First-principles data

When Hf2TiVO8 (space group Pmmn) is calculated with r²SCAN, the volume is 11 Å³/atom.

We ran GGA-PBEsol on Re3Fe (space group P63/mmc) (at the lattice parameters of Mn3Fe) and found that its mean distance to the nearest neighbour is 2.403 Å and its mean distance from the Re site to its 12 nearest neighbours is 2.434 Å.

We ran r²SCAN on ZnGeAs2 (space group P-4m2) and found that its density of states within about 0.2 eV of the Fermi level is 0.036 states/eV per atom.

When PbTiAs2O8 (space group P-3) is calculated with DD-RSH-CAM, the theoretical smallest direct gap is 5.603 eV and the median energy of the optical transitions is 9.482 eV.